At the r2SCAN+rVV10 level, a metal–ferroelectric–metal stack (P4mm PbZr0.5Ti0.5O3 (001) film, VN (001) electrodes, short-circuited) (17 cation planes thick, ending in (Zr,Ti)O2, ordered alloy, rock-salt VN strained to fit the film, abrupt single-domain model, at the interface that the polarization points toward) (remark: not checked against measurements) shows an areal density of contacts from the film's Ti to the electrode's N of 3.1 per nm², a shortest length of contacts from the film's Ti to the electrode's N of 2.10 Å, a mean length of contacts from the film's Ti to the electrode's N of 2.10 Å, an areal density of contacts from the film's Zr to the electrode's N of 3.1 per nm², a shortest length of contacts from the film's Zr to the electrode's N of 2.17 Å and a mean length of contacts from the film's Zr to the electrode's N of 2.17 Å.